{"compound": "GdBiV2O8", "space_group": "I-4m2", "method": "HSE06", "remark": "without scattering by spins", "300 K lattice thermal conductivity (LTC) along a from the Peierls–Boltzmann equation using HSE06 [W/m·K]": 2.01, "lattice thermal conductivity along the b axis at 300 K from the Boltzmann transport equation with HSE06 [W/m·K]": 2.01, "lattice part of the thermal conductivity parallel to c at 300 K (Boltzmann transport theory, HSE06 hybrid DFT) [W/m·K]": 3.19, "isotropic average of κl at 300 K in the absence of isotopic disorder (HSE06 Boltzmann transport calculation) [W/m·K]": 2.41, "lattice thermal conductivity along the most conductive direction at 300 K from the Boltzmann transport equation with HSE06 [W/m·K]": 3.19}
{"compound": "Be2AlPN4", "space_group": "Pc, monoclinic", "method": "HSE06", "300 K lattice thermal conductivity (LTC) along a from the Peierls–Boltzmann equation using HSE06 [W/m·K]": 86.62, "lattice thermal conductivity along the b axis at 300 K from the Boltzmann transport equation with HSE06 [W/m·K]": 84.79, "lattice part of the thermal conductivity parallel to c at 300 K (Boltzmann transport theory, HSE06 hybrid DFT) [W/m·K]": 95.00, "phonon MFP at 50% of cumulative κL at 300 K from the HSE06 Boltzmann transport equation [nm]": 183.8, "isotropic average of κl at 300 K in the absence of isotopic disorder (HSE06 Boltzmann transport calculation) [W/m·K]": 88.88, "4-phonon scattering normalised by total scattering for heat-transporting modes at 300 K (phonon Boltzmann equation, HSE06 hybrid DFT) [%]": 1.4}
{"compound": "AgCuIn2S4", "space_group": "I-4, tetragonal", "method": "HSE06", "300 K lattice thermal conductivity (LTC) along a from the Peierls–Boltzmann equation using HSE06 [W/m·K]": 3.12, "lattice thermal conductivity along the b axis at 300 K from the Boltzmann transport equation with HSE06 [W/m·K]": 3.12, "lattice part of the thermal conductivity parallel to c at 300 K (Boltzmann transport theory, HSE06 hybrid DFT) [W/m·K]": 3.29, "phonon MFP at 50% of cumulative κL at 300 K from the HSE06 Boltzmann transport equation [nm]": 106.6, "isotropic average of κl at 300 K in the absence of isotopic disorder (HSE06 Boltzmann transport calculation) [W/m·K]": 3.18, "4-phonon scattering normalised by total scattering for heat-transporting modes at 300 K (phonon Boltzmann equation, HSE06 hybrid DFT) [%]": 29.5}
{"compound": "LaSF", "space_group": "P4/nmm, tetragonal", "method": "HSE06", "300 K lattice thermal conductivity (LTC) along a from the Peierls–Boltzmann equation using HSE06 [W/m·K]": 4.19, "lattice thermal conductivity along the b axis at 300 K from the Boltzmann transport equation with HSE06 [W/m·K]": 4.19, "lattice part of the thermal conductivity parallel to c at 300 K (Boltzmann transport theory, HSE06 hybrid DFT) [W/m·K]": 3.94, "phonon MFP at 50% of cumulative κL at 300 K from the HSE06 Boltzmann transport equation [nm]": 15.8, "isotropic average of κl at 300 K in the absence of isotopic disorder (HSE06 Boltzmann transport calculation) [W/m·K]": 4.11, "four-phonon contribution to the total scattering rate of heat-carrying phonons at 300 K (HSE06) [%]": 6}
{"compound": "Ca2Sn3O8", "space_group": "C2/m, monoclinic", "method": "HSE06", "300 K lattice thermal conductivity (LTC) along a from the Peierls–Boltzmann equation using HSE06 [W/m·K]": 3.83, "lattice thermal conductivity along the b axis at 300 K from the Boltzmann transport equation with HSE06 [W/m·K]": 16.40, "lattice part of the thermal conductivity parallel to c at 300 K (Boltzmann transport theory, HSE06 hybrid DFT) [W/m·K]": 6.09, "phonon MFP at 50% of cumulative κL at 300 K from the HSE06 Boltzmann transport equation [nm]": 24.2, "isotropic average of κl at 300 K in the absence of isotopic disorder (HSE06 Boltzmann transport calculation) [W/m·K]": 8.73, "4-phonon scattering normalised by total scattering for heat-transporting modes at 300 K (phonon Boltzmann equation, HSE06 hybrid DFT) [%]": 8.2}
{"compound": "La2ZnO4", "space_group": "Pnma, orthorhombic", "method": "HSE06", "300 K lattice thermal conductivity (LTC) along a from the Peierls–Boltzmann equation using HSE06 [W/m·K]": 3.58, "lattice thermal conductivity along the b axis at 300 K from the Boltzmann transport equation with HSE06 [W/m·K]": 4.35, "lattice part of the thermal conductivity parallel to c at 300 K (Boltzmann transport theory, HSE06 hybrid DFT) [W/m·K]": 2.61, "phonon MFP at 50% of cumulative κL at 300 K from the HSE06 Boltzmann transport equation [nm]": 53.6, "isotropic average of κl at 300 K in the absence of isotopic disorder (HSE06 Boltzmann transport calculation) [W/m·K]": 3.52, "4-phonon scattering normalised by total scattering for heat-transporting modes at 300 K (phonon Boltzmann equation, HSE06 hybrid DFT) [%]": 7.3}
{"compound": "Sr4BiO7", "space_group": "P2_1, monoclinic", "method": "HSE06", "remark": "without scattering by spins", "300 K lattice thermal conductivity (LTC) along a from the Peierls–Boltzmann equation using HSE06 [W/m·K]": 1.80, "lattice thermal conductivity along the b axis at 300 K from the Boltzmann transport equation with HSE06 [W/m·K]": 1.50, "lattice part of the thermal conductivity parallel to c at 300 K (Boltzmann transport theory, HSE06 hybrid DFT) [W/m·K]": 1.74, "isotropic average of κl at 300 K in the absence of isotopic disorder (HSE06 Boltzmann transport calculation) [W/m·K]": 1.67, "lattice thermal conductivity along the most conductive direction at 300 K from the Boltzmann transport equation with HSE06 [W/m·K]": 1.82}
{"compound": "tetragonal LaVO4", "space_group": "I4_1/amd, tetragonal", "method": "HSE06", "300 K lattice thermal conductivity (LTC) along a from the Peierls–Boltzmann equation using HSE06 [W/m·K]": 6.68, "lattice thermal conductivity along the b axis at 300 K from the Boltzmann transport equation with HSE06 [W/m·K]": 6.68, "lattice part of the thermal conductivity parallel to c at 300 K (Boltzmann transport theory, HSE06 hybrid DFT) [W/m·K]": 10.13, "phonon MFP at 50% of cumulative κL at 300 K from the HSE06 Boltzmann transport equation [nm]": 37.7, "isotropic average of κl at 300 K in the absence of isotopic disorder (HSE06 Boltzmann transport calculation) [W/m·K]": 7.83, "4-phonon scattering normalised by total scattering for heat-transporting modes at 300 K (phonon Boltzmann equation, HSE06 hybrid DFT) [%]": 6.9}
{"compound": "AgNiCoO4", "space_group": "P2/c, monoclinic", "method": "HSE06", "300 K lattice thermal conductivity (LTC) along a from the Peierls–Boltzmann equation using HSE06 [W/m·K]": 20.64, "lattice thermal conductivity along the b axis at 300 K from the Boltzmann transport equation with HSE06 [W/m·K]": 55.25, "lattice part of the thermal conductivity parallel to c at 300 K (Boltzmann transport theory, HSE06 hybrid DFT) [W/m·K]": 63.67, "phonon MFP at 50% of cumulative κL at 300 K from the HSE06 Boltzmann transport equation [nm]": 52.2, "isotropic average of κl at 300 K in the absence of isotopic disorder (HSE06 Boltzmann transport calculation) [W/m·K]": 47.93, "4-phonon scattering normalised by total scattering for heat-transporting modes at 300 K (phonon Boltzmann equation, HSE06 hybrid DFT) [%]": 9.0}
{"compound": "Na2PrIO6", "space_group": "P2_1/c, monoclinic", "method": "HSE06", "300 K lattice thermal conductivity (LTC) along a from the Peierls–Boltzmann equation using HSE06 [W/m·K]": 1.17, "lattice thermal conductivity along the b axis at 300 K from the Boltzmann transport equation with HSE06 [W/m·K]": 1.13, "lattice part of the thermal conductivity parallel to c at 300 K (Boltzmann transport theory, HSE06 hybrid DFT) [W/m·K]": 1.13, "phonon MFP at 50% of cumulative κL at 300 K from the HSE06 Boltzmann transport equation [nm]": 4.3, "isotropic average of κl at 300 K in the absence of isotopic disorder (HSE06 Boltzmann transport calculation) [W/m·K]": 1.18, "4-phonon scattering normalised by total scattering for heat-transporting modes at 300 K (phonon Boltzmann equation, HSE06 hybrid DFT) [%]": 23.1}
{"compound": "SrCrF4", "space_group": "I4/mcm, tetragonal", "method": "HSE06", "remark": "without scattering by spins", "300 K lattice thermal conductivity (LTC) along a from the Peierls–Boltzmann equation using HSE06 [W/m·K]": 3.55, "lattice thermal conductivity along the b axis at 300 K from the Boltzmann transport equation with HSE06 [W/m·K]": 3.55, "lattice part of the thermal conductivity parallel to c at 300 K (Boltzmann transport theory, HSE06 hybrid DFT) [W/m·K]": 3.88, "isotropic average of κl at 300 K in the absence of isotopic disorder (HSE06 Boltzmann transport calculation) [W/m·K]": 3.66, "lattice thermal conductivity along the most conductive direction at 300 K from the Boltzmann transport equation with HSE06 [W/m·K]": 3.88}
{"compound": "FeCrO3", "space_group": "R-3, rhombohedral", "method": "HSE06", "remark": "without scattering by spins", "300 K lattice thermal conductivity (LTC) along a from the Peierls–Boltzmann equation using HSE06 [W/m·K]": 15.38, "lattice thermal conductivity along the b axis at 300 K from the Boltzmann transport equation with HSE06 [W/m·K]": 15.38, "lattice part of the thermal conductivity parallel to c at 300 K (Boltzmann transport theory, HSE06 hybrid DFT) [W/m·K]": 15.36, "isotropic average of κl at 300 K in the absence of isotopic disorder (HSE06 Boltzmann transport calculation) [W/m·K]": 15.43, "lattice thermal conductivity along the most conductive direction at 300 K from the Boltzmann transport equation with HSE06 [W/m·K]": 15.38}
{"compound": "VS", "space_group": "P6_3/mmc, hexagonal", "method": "HSE06", "remark": "without scattering by spins", "300 K lattice thermal conductivity (LTC) along a from the Peierls–Boltzmann equation using HSE06 [W/m·K]": 24.04, "lattice thermal conductivity along the b axis at 300 K from the Boltzmann transport equation with HSE06 [W/m·K]": 24.04, "lattice part of the thermal conductivity parallel to c at 300 K (Boltzmann transport theory, HSE06 hybrid DFT) [W/m·K]": 27.14, "isotropic average of κl at 300 K in the absence of isotopic disorder (HSE06 Boltzmann transport calculation) [W/m·K]": 25.21, "lattice thermal conductivity along the most conductive direction at 300 K from the Boltzmann transport equation with HSE06 [W/m·K]": 27.14}
{"compound": "Sm2GeO5", "space_group": "C2/c, monoclinic", "method": "HSE06", "300 K lattice thermal conductivity (LTC) along a from the Peierls–Boltzmann equation using HSE06 [W/m·K]": 2.68, "lattice thermal conductivity along the b axis at 300 K from the Boltzmann transport equation with HSE06 [W/m·K]": 2.64, "lattice part of the thermal conductivity parallel to c at 300 K (Boltzmann transport theory, HSE06 hybrid DFT) [W/m·K]": 2.76, "phonon MFP at 50% of cumulative κL at 300 K from the HSE06 Boltzmann transport equation [nm]": 24.3, "isotropic average of κl at 300 K in the absence of isotopic disorder (HSE06 Boltzmann transport calculation) [W/m·K]": 2.66, "4-phonon scattering normalised by total scattering for heat-transporting modes at 300 K (phonon Boltzmann equation, HSE06 hybrid DFT) [%]": 8.4}
{"compound": "GeSiS4", "space_group": "I-4", "method": "HSE06", "300 K lattice thermal conductivity (LTC) along a from the Peierls–Boltzmann equation using HSE06 [W/m·K]": 9.14, "lattice thermal conductivity along the b axis at 300 K from the Boltzmann transport equation with HSE06 [W/m·K]": 9.14, "lattice part of the thermal conductivity parallel to c at 300 K (Boltzmann transport theory, HSE06 hybrid DFT) [W/m·K]": 11.55, "phonon MFP at 50% of cumulative κL at 300 K from the HSE06 Boltzmann transport equation [nm]": 54.6, "isotropic average of κl at 300 K in the absence of isotopic disorder (HSE06 Boltzmann transport calculation) [W/m·K]": 10.16, "4-phonon scattering normalised by total scattering for heat-transporting modes at 300 K (phonon Boltzmann equation, HSE06 hybrid DFT) [%]": 13.0}
{"compound": "AgAl3As2Se2", "space_group": "P-4m2, tetragonal", "method": "HSE06", "300 K lattice thermal conductivity (LTC) along a from the Peierls–Boltzmann equation using HSE06 [W/m·K]": 4.17, "lattice thermal conductivity along the b axis at 300 K from the Boltzmann transport equation with HSE06 [W/m·K]": 4.17, "lattice part of the thermal conductivity parallel to c at 300 K (Boltzmann transport theory, HSE06 hybrid DFT) [W/m·K]": 1.33, "phonon MFP at 50% of cumulative κL at 300 K from the HSE06 Boltzmann transport equation [nm]": 17.5, "isotropic average of κl at 300 K in the absence of isotopic disorder (HSE06 Boltzmann transport calculation) [W/m·K]": 3.25, "4-phonon scattering normalised by total scattering for heat-transporting modes at 300 K (phonon Boltzmann equation, HSE06 hybrid DFT) [%]": 21.0}